First-principles data

| compound | space group | system | method | result | experiment |
|---|---|---|---|---|---|
| HgLuSe₃Tl | Cmcm, orthorhombic | - | r2SCAN+rVV10 | heat of formation -1.1 eV atom⁻¹ | - |
| CsNO₂ | P3₁21, trigonal | - | r2SCAN+rVV10 | heat of formation -1.1 eV atom⁻¹ | CsNO2 (Pm-3m): formation enthalpy -85 kcal/mol (298 K) |
| B₂F₂GeO₃ | C2/m, monoclinic | - | r2SCAN+D4 | D_calc 3.14 g/cc | - |
| H₈RuSr | I4mm, tetragonal | spin-restricted | r²SCAN | heat of formation -0.3 eV atom⁻¹ | - |